magnesium silver lead sulfide (MgAg2PbS4) (space group No. 111); PET-OMAD-S (machine-learned potential); c44: 24.12 GPa; Poisson's ratio (Hill): 0.361; speed of sound (longitudinal, polycrystalline): 3.950 km s⁻¹; speed of sound (shear waves, polycrystal): 1.840 km s⁻¹; θD from elastic constants: 213.8 K
barium strontium lead selenide (Ba2SrPbSe4) (space group No. 10); DFT (LDA); G_Hill: 26.58 GPa; Young's modulus (Voigt–Reuss–Hill average): 67.61 GPa; Poisson's ratio (Hill): 0.272; speed of sound (longitudinal, polycrystalline): 3.806 km s⁻¹; speed of sound (shear waves, polycrystal): 2.131 km s⁻¹
NbSi3C4 (space group No. 160); DFT (PBEsol); mean atomic volume: 11.2 Å³ per atom
Zr4GeC2P (space group P-6m2); DFT (PBEsol); B0: 166 GPa